Computed values

According to scalar-relativistic r2SCAN, an isolated neutral Sn–Au atom pair (lowest electronic state obtained, classical binary collision, repulsive part of the potential only, tin on gold at rest, incident energy in the lab frame) (remark: not checked against measurements) has a −(1/N)(dE/dx)_n at E = 160 eV of 433 eV Å², a −(1/N)(dE/dx)_n at E = 481 eV of 861 eV Å², a −(1/N)(dE/dx)_n at E = 1603 eV of 1650 eV Å² and a −(1/N)(dE/dx)_n at E = 4808 eV of 2790 eV Å².